First-principles data

With GGA-PBEsol, we obtain for Li2TaNbO6 in R3 a computed widest gap near the Fermi level of 3.478 eV and a computed gap between filled and empty levels of 3.478 eV.
Calculations on the (0 1 0) surface of ordered Sn0.5Si0.5O2 in P2_1/c, #14 (thickness t = 9.1 Å) with PET-OMat-S+D3(BJ) (machine-learned potential) yield a surface energy of 1.26 J/m².
With vdW-DF-C09, we obtain for Al5In3P3As2Sb3 in Pm, #6 a computed band gap of 0.16 eV.
Calculations on NbWS4 in P-6m2, #187 with optB86b-vdW yield a density of states within about 0.4 eV of the Fermi level of 0.363 states/eV per atom.